DFT results

According to r2SCAN+rVV10, a C atom (bonded to 2 H, N and C; C-N 1.47 Å, C-C 1.52 Å; one of 2 alike) of intact adsorbed SiH2(NEt2)2 on Ru(0001)-(2×2) with 0.25 ML of O in hcp sites (adsorbed at an areal density of 0.57/nm²) (remark: partly dissociated, with a bond stretched by over 18%; at best metastable, as a reacted form is lower; a bond of the surface opens) has a minimum bond distance r_min(C–H) of 1.09 Å, a distance from C to its farthest bonded H neighbor of 1.10 Å and a height h above the top non-H atom of the adsorbate-free slab of 2.5 Å.

According to r2SCAN+rVV10, a C atom (bonded to 3 H and N; one of 4 alike) of intact adsorbed Hf(NEtMe)4 on pristine Mo(110) (adsorbed at an areal density of 0.65/nm²) has a minimum bond distance r_min(C–H) of 1.09 Å, a distance from C to its farthest bonded H neighbor of 1.10 Å, a r(C-N) of 1.47 Å and a height h above the top non-H atom of the adsorbate-free slab of 2.9 Å.